Simulation summary

| compound | case | functional | remark | result |
|---|---|---|---|---|
| gas-phase reaction Rh(acac)(cod) + NH3 → Rh(NH2)(cod) + Hacac | acac: acetylacetonato, cod: 1,5-cyclooctadiene | r²SCAN-D4//PBE0-D3(BJ) | not checked against measurements | enthalpy change of the reaction at 298 K 176.3 kJ/mol |
| the gas-phase reaction Al(MeCp)Cl2 → AlCl2 + MeCp | - | PBE0-D3(BJ) | not checked against measurements | molar reaction enthalpy at 298 K 326.0 kJ/mol; ΔS_rxn (298 K, 1 bar) 195 J/(mol K) |
| reaction of TaI₅ with SiH₄ to form Ta(SiH₃)I₄ and HI in the gas phase | - | ωB97M-V//ωB97X-D3(BJ) | not checked against measurements | ΔH of reaction at 298 K 92.1 kJ/mol; ΔG of reaction at 100 °C and 1 bar 84.3 kJ/mol; ΔG of reaction at 200 °C and 1 bar 81.9 kJ/mol; ΔG of reaction at 300 °C and 1 bar 79.3 kJ/mol; ΔG of reaction at 400 °C and 1 bar 76.6 kJ/mol |
| gas-phase reaction Ga(C₂H₅)₃ + HCl → Ga(C₂H₅)₂Cl + C₂H₆ | - | r²SCAN-D4//ωB97X-D3(BJ) | - | ΔH of reaction at 298 K -165.1 kJ/mol |